Crystal & Space group & Case & Theory & Remark & Result \\
\hline
amorphous SiO2 with 4.1 OH per nm² & - & etch step (*O)SiF3 + HF(g) + HF(g) → *OH + HF(g) + SiF4(g) (HF breaking the last Si-O back bond, with a second HF as the proton's relay; once the site has reacted with 2 HF), at a site where one Si atom starts bonded to F at 1.56, F at 1.57, F at 1.57, O at 1.60 Å, 1.45 nm² cell & rev-vdW-DF2//r2SCAN+rVV10 & r2SCAN+rVV10 missed its lab check on barriers; a better way to the gas may need less; a higher saddle may lie on the way; one patch of a glass that a learned potential made; one site of one small amorphous model; the surface is metastable, as it has a lower form & overall barrier including desorption (largest rise from any state to a later one) 0.88 eV \\
H⁻ formation from CH$_3$CF=CH$_2$ by gas-phase DEA with CH$_3$CFCH as the neutral co-product & - & parent molecule: 2-fluoropropene & B2GP-PLYP-D3(BJ)//ωB97X-D3(BJ) & not checked against measurements & thermodynamic threshold energy at 0 K 4.34 eV \\
zinc-blende SiGe & F-43m & interstitial Zn, an ordered alloy, charge +2, atom: Si with 4 Ge at 2.41 to 2.47 Å and 1 Zn at 2.50 Å, 2.5 Å from the defect & r2SCAN ΔSCF & such values missed their lab check; one k-point can split like atoms by about 0.3 eV; the frozen core may make Si's shifts 10 to 20% too large & initial-state Si 2p binding-energy shift with respect to the pristine crystal 0.84 eV \\
amorphous In-Ga-Zn oxide (In:Ga:Zn = 1:3:2) & - & O atom (bonded to 1 In, 1 Ga and 1 Zn; 3.87 Å from the defect) at interstitial H (charge -1; as a hydroxyl; nearest metals Ga at 2.3 Å, Zn at 2.6 Å, Ga at 2.7 Å, Zn at 2.9 Å and Zn at 3.3 Å) & LAK on r2SCAN geometries & such values missed their lab check; a learned potential made the glass; metals trap two of the electrons, and in HSE06 such forms are almost never as stable as charge +1 & electric quadrupole coupling constant C_Q of the O-17 nucleus 4.91 MHz \\
InP:Sn (F-43m, N_Sn = 3.1×10²⁰ cm⁻³, 1.56% of In sites) & - & neutral dopant in a periodic supercell, lattice parameters fixed at undoped r2SCAN+rVV10 values, -43m site symmetry & r²SCAN & not checked against measurements & average distance from Sn to its nearest neighbors 2.560 angstrom; Sn displacement from the substitutional site 0.00 angstrom; average nearest-neighbor distance of the replaced atom in the undoped crystal 2.549 angstrom \\
copper dialuminide (CuAl$_2$) & I4/mcm, No. 140 & interstitial-interstitial C–N complex, theta phase, 96-site supercell, separated by 3.47 Å with 1 neighboring host atom in common, C and N adjacent to 5 and 4 Al respectively & PBEsol on rescaled r2SCAN geometries & not checked against measurements & binding energy (positive for attraction) 0.274 eV \\
transition state of the gas-phase oxidative addition WCp2 + H2O → WHCp2(OH) & - & triplet PES & ωB97X-D3(BJ) & - & unsigned imaginary frequency ν$_i$ 932 cm^-1; net Hirshfeld charge on the first reactant moiety 0.32 e; integrated spin density on the atoms of reactant 1 1.60 \\
HfF4(100) & - & reaction Hf(SCH3)* + 3 F* → Hf vacancy + HfF3(SCH3)(g) at a top Hf atom (originally bonded to 6 F), 1.52 nm² cell & HSE06-D3(BJ)//r2SCAN+rVV10 & not checked against measurements & energy change on desorption of the etch product 3.66 eV \\
molybdenum phosphide (MoP) & P-6m2, No. 187 & unsupported 0.8-nm-thick nanosheet with (0001) faces, made, 5 atomic planes, Mo termination on each side, ordered N adsorption on the top surface at 5.5 atoms nm⁻², [1-100] transport at 300 K & RPBE on rescaled r2SCAN geometries & not checked against measurements & Sharvin conductance per width G$_{Sh}$/W at a Fermi-level offset of -0.2 eV 6.35 G₀/nm; Sharvin conductance per width G$_{Sh}$/W at a Fermi-level offset of -0.1 eV 5.64 G₀/nm; Sharvin conductance per width G$_{Sh}$/W at a Fermi-level offset of +0.1 eV 4.85 G₀/nm; Sharvin conductance per width G$_{Sh}$/W at a Fermi-level offset of +0.2 eV 5.33 G₀/nm \\
isolated neutral Ne–Pd diatomic system & - & lowest electronic state found, head-on collision, vs. center-of-mass energy & scalar-relativistic PBE0 & not checked against measurements & distance of closest approach at 1 eV 1.942 angstrom; distance of closest approach at 3 eV 1.689 angstrom; distance of closest approach at 10 eV 1.426 angstrom; distance of closest approach at 30 eV 1.191 angstrom; distance of closest approach at 100 eV 0.929 angstrom; distance of closest approach at 300 eV 0.696 angstrom \\
reaction BH$_2$(NH$_3$)(g) + e⁻ → BH$_2$⁻(g) + NH$_3$⁺(g) + e⁻ & - & - & r2SCAN-D4//ωB97X-D3(BJ) & not checked against measurements; a ground state's spin is unsure & thermodynamic threshold energy at 0 K 10.86 eV \\
elementary step Ta(CH$_3$)$_3$Cl$_2$* + * → Ta(CH$_3$)$_2$Cl$_2$* + CH$_3$* on Si-terminated TaSi$_2$(10-12) & - & - & harmonic transition-state theory on RPBE//rev-vdW-DF2 & the surface itself rearranges & base-10 logarithm of the per-site reverse rate constant in s⁻¹ at 300 °C and unit coverages -1.2 \\
Cr–Cr pair (neutral atoms, isolated) & - & lowest state found, φ defined by V(r) = (Z_1Z_2e²/4πε_0r)φ(r) & scalar-relativistic r2SCAN & not checked against measurements & screening function of the repulsive pair potential at 0.2 Å 0.258; screening function of the repulsive pair potential at 0.25 Å 0.198; screening function of the repulsive pair potential at 0.3 Å 0.152; screening function of the repulsive pair potential at 0.35 Å 0.119; screening function of the repulsive pair potential at 0.4 Å 0.0953; screening function of the repulsive pair potential at 0.45 Å 0.0782 \\
amorphous Si3N4 with 4.3 NH2 and 4.3 NH per nm² & - & HfCl4 adsorbed on a full inhibitor layer of dichlorodimethylsilane (bound by SiMe2Cl2 + H* → SiC2H6Cl* + HCl; 2.6 per nm²), less one molecule per cell,, 1.16 nm² cell & transition-state theory on optB88-vdW//r2SCAN+rVV10 & not checked against measurements; one patch of a glass that a learned potential made; the slab has a lower form; with estimated vibrations & Arrhenius activation energy of molecular desorption at 250 °C 1.63 eV; log10 of the rate constant for non-dissociative desorption in s⁻¹ at 150 °C -0.6; log10 of the rate constant for non-dissociative desorption in s⁻¹ at 250 °C 3.1; log10 of the rate constant for non-dissociative desorption in s⁻¹ at 350 °C 5.6 \\
the gas-phase reaction Ru(C2H5)Cp(CO) + cyclo[NHSiH2NHSiH2] → RuH(cyclo[NSiH2NHSiH2])(C2H5)Cp(CO) & - & second reactant: a molecular model of a silazane ring of two Si; surface modeled: silicon nitride & PW6B95-D3(BJ)//ωB97X-D3(BJ) & not checked against measurements; a structure keeps a stray imaginary mode & enthalpy barrier at 298 K with respect to the free reactants on the singlet potential energy surface 78.7 kJ/mol \\
electron-induced dipolar dissociation of gaseous MnO$_2$Cl into Cl⁻ and MnO$_2$⁺ & - & - & ωB97M-V//ωB97X-D3(BJ) & not checked against measurements; the double hybrid and the other functionals disagree; a ground state's spin is unsure & thermodynamic threshold energy at 0 K 9.82 eV \\